Simulation summary

PBEsol (partly with r2SCAN force constants) + T-matrix and Boltzmann transport run on zinc-blende AlP [F-43m], Si on Al's site, charge +1, no free-carrier scattering, 1e20 defects/cm³ (remark: the same calculation in r2SCAN missed its lab check on dopants that give free carriers) finished: κL (300 K, defect mass perturbation only) = 82.6 W/mK
r2SCAN on HSE06 geometries run on monoclinic hafnium zirconate [Pc], substitutional titanium impurity at the hafnium site, polar orthorhombic phase, Hf and Zr in alternate (001) planes, charge -1, spin 1/2, about C1 symmetry, nucleus: Zr with 7 O at 2.05 to 2.25 Å, 3.42 Å from the atom with the most spin (remark: hardly checked against measurements for such a metal; the isotropic part lacks core polarization; in a test radical the isotropic part was over 25% off the all-electron value) finished: b(⁹¹Zr) (axial hf coupling, A∥ = a + 2b) = 0.21 MHz
r2SCAN+rVV10 run on Al2SiO5 in non-crystalline form, reaction Al-O + HF → Al-F + H-O of one molecule with one Al-O bond, one 1.72 Å bond chosen for a low-energy saddle point, first coordination shell 4 O around the attacked Al and 1 Si + 1 Al around the leaving O, whose bond angle is 121° (remark: barely checked against measurements; a learned potential made the glass; probably about 0.2 eV too low, to judge by coupled cluster on molecules; the search is unsure in glasses with a metal; the attacked bond doesn't fully break) finished: E(TS) − E(free molecule) − E(empty glass) = -0.60 eV
r²SCAN run on elemental silicon [Fd-3m], ordered alloy formed by replacing 1 out of every 16 Si atoms with Mg, neutral Si15Mg supercell, space group F-43m, (111)[11-2] shear, all other stress components relaxed finished: true shear stress at a shear strain of 21% = 5.34 GPa, true shear stress at a shear strain of 24.5% = 5.83 GPa, true shear stress at a shear strain of 28% = 6.15 GPa, true shear stress at a shear strain of 31.5% = 6.09 GPa, true shear stress at a shear strain of 35% = 6.11 GPa, true shear stress at a shear strain of 38.5% = 6.13 GPa
PBEsol + Landauer transport run on Mo-for-Ni substitution at the (110) twin boundary of MnP-structure NiSi, segregant areal density 2.94 nm^-2 (remark: the same calculation in r2SCAN missed its lab check on pure metals' clean boundaries; may not be converged) finished: ΔRA relative to the clean boundary = 0.75 fΩ m², resistance–area product (RA) = 1.90 fΩ m², mean electron reflection probability = 53.9 %, ballistic Landauer conductance per unit area = 0.2839 ×10¹⁵ S/m²
r2SCAN+rVV10 run on Co(0001) at a terrace loading of 1.2 Br/nm², etch step *CoBr + *Br → CoBr2(g) (the Co is an adatom, and takes Br from the terrace), 0.84 nm² supercell (remark: not checked against measurements) finished: energy change of the surface reaction up to the adsorbed products, without desorption = 0.01 eV
r2SCAN+rVV10 run on a-Si3N4 surface (4.3 NH2 nm⁻², 4.3 NH nm⁻²), band of the antisymmetric N-H stretch of NH2 bonded to Si (the higher in wavenumber of 2 such; one mode per cell), 1.2 nm² surface cell (remark: one small patch, and a learned potential made the glass) finished: average interatomic distance in the bonds that stretch = 1.011 angstrom, interatomic force constant along the bond axis, from the Cartesian Hessian = 41.9 eV/Å²
r2SCAN+rVV10//rev-vdW-DF2 run on Ru(CH3)(CO)2* → Ru(CH3)(CO)* + CO* on Ru(0001) (remark: the same calculation in rev-vdW-DF2 missed its lab check) finished: activation barrier relative to the adsorbed reactant = 0.29 eV